| Formula | Symmetry | Theory | Largest atomic moment [μB] | Magnetisation [T] | Lead of parallel spins over the best other order [meV per magnetic atom] |
|---|---|---|---|---|---|
| Cs4Cr6S7 | Amm2, orthorhombic | r²SCAN+rVV10 | 3.06 | 0.00 | -338 |